Calculations on the reaction O-H* + SnBr4 → O-SnBr3* + HBr (first ligand exchange) on α-cristobalite SiO2(101) with 4.9 single silanols per nm² (1.63 nm² cell) with transition-state theory on RPBE//r²SCAN+rVV10 (remark: r2SCAN+rVV10 missed its lab check on barriers) yield a log10 of the pseudo-first-order rate constant (s⁻¹) for reaction of a free site with the gas at 1 Torr and 100 °C of -20.7, a log10 of the pseudo-first-order rate constant (s⁻¹) for reaction of a free site with the gas at 1 Torr and 200 °C of -16.6, a log10 of the pseudo-first-order rate constant (s⁻¹) for reaction of a free site with the gas at 1 Torr and 300 °C of -13.9 and a log10 of the pseudo-first-order rate constant (s⁻¹) for reaction of a free site with the gas at 1 Torr and 400 °C of -12.0.
With transition-state theory on HSE06-D3(BJ)//r²SCAN+rVV10 with a ωB97M-V cluster correction, we obtain for the etch step (*Ge)(*GeH)2Ge• + C2F6(g) → (*Ge)(*GeH)2GeF + CF3(CF2)(g) (the dangling bond taking F from C2F6) on (110)-oriented germanium in which every top surface atom carries one H atom (supercell cross-section 1.36 nm²) (remark: r2SCAN+rVV10 missed its lab check on barriers; semilocal DFT tends to lower or remove radicals' barriers) a log₁₀[r(1 Torr, 25 °C)/s⁻¹] for reaction from the gas phase (r per free site) of -24.4, a log₁₀[r(1 Torr, 250 °C)/s⁻¹] for reaction from the gas phase (r per free site) of -12.9, a log₁₀[r(1 Torr, 600 °C)/s⁻¹] for reaction from the gas phase (r per free site) of -6.6, a log10(k/s⁻¹) for barrier crossing from the adsorbed state at 25 °C of -15.6 and a log10(k/s⁻¹) for barrier crossing from the adsorbed state at 250 °C of -3.3.